First-principles data

- Si<sub>0.5</sub>Ge<sub>0.5</sub>(100) slab with one Si-bound OH and one Ge-bound H per dimer, alternating between the two sides of the row, N atom (in C8H25HfN4; bonded to H, 2 C and Hf) of reacted Hf(NMe2)4 (turned into C8H25HfN4 (with H from the slab, on O)), adsorbate coverage of 0.82 per nm²: r²SCAN on r²SCAN+rVV10 geometries (remark: one random arrangement of the alloy; other products may be lower) Bader charge of N (ground state) -1.17 e, Bader charge of N (with the core hole, counting its charge) -1.20 e, adsorbate's gain of Bader electrons with the core hole (which overstates the charge transfer) 0.10
- hydroxylated monoclinic HfO<sub>2</sub> (-111) facet with 2.3 terminal OH and 2.3 μ-OH groups per nm², surface Hf atom (bonded to 6 O, and to I of the adsorbate; 1.8 Å below the adsorbate-free surface's top heavy atom; one of 2 alike) beside reacted SiI4 (split into I3Si (on Hf and O) and I (on Hf)), adsorbate coverage of 0.76 per nm²: r²SCAN on r²SCAN+rVV10 geometries (remark: other products may be lower) Bader charge of Hf (ground state) 2.62 e, Bader charge of Hf (with the core hole, counting its charge) 2.70 e, range of the initial-state Hf 4f7/2 shifts over the like atoms (highest less lowest) 0.27 eV